Calculated properties

We ran HSE06 on the point defect Pt_C in 4H-carborundum (4H polytype, quasi-cubic (k) C site, charge +2) (remark: from a small supercell, whose images affect the defect strongly) and found that its minimum principal value of the onsite force-constant tensor Φ_ii of the platinum atom is 19.7 eV/Å², its Pt self-force constant in the principal direction of intermediate stiffness is 19.7 eV/Å² and its on-site spring constant k_max of platinum in the direction of greatest stiffness is 22.4 eV/Å².

We ran r2SCAN on the point defect Pt_Si in beta-trisilicon tetranitride (charge -4, Pt relaxed off the site) and found that its minimum principal value of the onsite force-constant tensor Φ_ii of the platinum atom is 9.0 eV/Å², its Pt self-force constant in the principal direction of intermediate stiffness is 18.5 eV/Å² and its on-site spring constant k_max of platinum in the direction of greatest stiffness is 36.9 eV/Å².

When the point defect Pt_Mg in cubic magnesia (Fm-3m) (neutral, 2 unpaired electrons) is calculated with PBEsol, the onsite force constant Φ_ii of the platinum atom along any direction is 15.2 eV/Å².

When Pt on In's site in ZnInGaO4 (R3m) (ordered model, charge +1) is calculated with HSE06 (remark: its small supercell probably lowers the symmetry), the minimum principal value of the onsite force-constant tensor Φ_ii of the platinum atom is 38.0 eV/Å², the Pt self-force constant in the principal direction of intermediate stiffness is 46.0 eV/Å² and the on-site spring constant k_max of platinum in the direction of greatest stiffness is 46.0 eV/Å².

When Pt on C's site in C (Fd-3m) (charge -1, 3 unpaired electrons) is calculated with PBEsol (remark: its small supercell probably lowers the symmetry; from a small supercell, whose images affect the defect strongly), the onsite force constant Φ_ii of the platinum atom along any direction is 44.1 eV/Å².

We ran r2SCAN on Pt on Si's site in diamond cubic Si (Fd-3m) (charge +1, 1 unpaired electron) (remark: rough, as its electronic state depends on the k-points) and found that its minimum principal value of the onsite force-constant tensor Φ_ii of the platinum atom is 12.9 eV/Å², its Pt self-force constant in the principal direction of intermediate stiffness is 12.9 eV/Å² and its on-site spring constant k_max of platinum in the direction of greatest stiffness is 14.9 eV/Å².

When the point defect Pt_Ga in ZB gallium(III) arsenide (charge -1) is calculated with HSE06 (remark: rough, as its electronic state depends on the k-points; the force constants are rough), the minimum principal value of the onsite force-constant tensor Φ_ii of the platinum atom is 7.0 eV/Å², the Pt self-force constant in the principal direction of intermediate stiffness is 13.4 eV/Å² and the on-site spring constant k_max of platinum in the direction of greatest stiffness is 13.7 eV/Å².

When the point defect Pt_Al in wurtzite aluminium nitride (P63mc) (charge -3, Pt relaxed off the site) is calculated with r2SCAN, the minimum principal value of the onsite force-constant tensor Φ_ii of the platinum atom is 4.7 eV/Å², the Pt self-force constant in the principal direction of intermediate stiffness is 11.3 eV/Å² and the on-site spring constant k_max of platinum in the direction of greatest stiffness is 18.7 eV/Å².

We ran PBEsol on the point defect Pt_Ge in diamond-cubic germanium (neutral) (remark: rough, as its electronic state depends on the k-points; the host's gap nearly or wholly closes in this functional; rough, as an atom is too loosely held to be harmonic; the force constants are rough) and found that its minimum principal value of the onsite force-constant tensor Φ_ii of the platinum atom is 12.2 eV/Å², its Pt self-force constant in the principal direction of intermediate stiffness is 12.2 eV/Å² and its on-site spring constant k_max of platinum in the direction of greatest stiffness is 16.8 eV/Å².